First-principles data

At the r²SCAN+rVV10 level, Rb2Pb2USe6 (space group C2/m) shows an enthalpy of formation of -1.09 eV per atom.
At the r²SCAN+U level, Co3O5F (space group Pmn2_1) shows an enthalpy of formation of -1.07 eV per atom.
At the r²SCAN+rVV10 level, C8H22CeCl3O3 (space group P-1) shows an enthalpy of formation of -0.65 eV per atom.
At the r²SCAN+rVV10 level, Ir4InBi12 (space group Im-3) shows an enthalpy of formation of -0.05 eV per atom.
At the r2SCAN level, Ca2Pd3Bi2 (space group C2/m) shows an enthalpy of formation of -0.66 eV per atom.
At the r²SCAN+rVV10 level, CsTl2BS3 (space group P2_1/m) shows an enthalpy of formation of -0.79 eV per atom.
At the r²SCAN+rVV10 level, Ba8Bi3PBr4 (space group R-3m) shows an enthalpy of formation of -1.73 eV per atom.
According to r²SCAN+rVV10, Ba3GaSe4Cl (space group Pnma) has an enthalpy of formation of -2.08 eV per atom.